First-principles data

- BaSr₂Sn₃O₆ (C2, #5): LDA density 6.338 g/cm³, mean distance to the nearest neighbour 2.163 Å, lattice constant a 9.746 Å, lattice constant b 5.717 Å, lattice constant c 7.193 Å, β of the conventional cell 91.53 °
- InGaN2 (P3m1), +2.4% uniaxial strain along [0001]: PBE+D3 (remark: without LO-TO splitting) top optical phonon 608 cm-1
- TaMn₂ (P6₃/mmc, #194), ε_biax = -1.6% in the (0001) plane: PBEsol strain normal to the (0001) plane 1.624 %
- BaTiO₂S (P4/mmm, #123), pressure: 10 GPa: HSE03 calculated band gap 1.26 eV
- ZrPtS₄, 2D form: PBEsol ionization energy 5.91 eV
- HfPt₃Se₈ (C2/m, #12): r2SCAN+rVV10 bulk modulus 36 GPa
- Si₂GeN₄ (P2₁/m, #11), [100]–[010] shear strain: +2.4%: r2SCAN mean electron mass 0.42 m_e
- MnTe (P6₃/mmc, #194), pressure: 4 GPa: LDA mean Fermi velocity 3.253 10⁵ m/s, largest spin moment on one atom 3.928 μB; vs expt.: MnTe (NiAs type, P63/mmc) at ambient pressure: ordered moment = 5 μB (for Mn)
- BeSiCO (Amm2, #38): r2SCAN (remark: doubtful: it includes the strain energy of another functional's geometry) energy relative to the I212121 order 91.45 meV/atom
- NaAlGe (F-43m): PBEsol (remark: without LO-TO splitting) top optical phonon 270 cm-1
- Ge₂Ta₂O₇ (Fd-3m, #227): MACE-MPA-0 (machine-learned potential) (remark: without LO-TO splitting) top optical phonon 857 cm-1
- Y₃Fe₃Ge₂Si (P6₃/mmc, #194): PBE net moment 0.00 μB/atom